{"compound": "non-crystalline Y2Si2O7", "system": "one H2O molecule, deepest energy well in a single cell, centered 2.19 Å from the closest atom of the undisturbed matrix, with a closest contact of 1.23 Å between H and O", "method": "rev-vdW-DF2 on r2SCAN+rVV10 geometries", "remark": "not checked against measurements; a learned potential made the glass; for the intact gas, which may also react with the glass", "solution energy (from the free gas, negative if bound) [eV]": -1.18}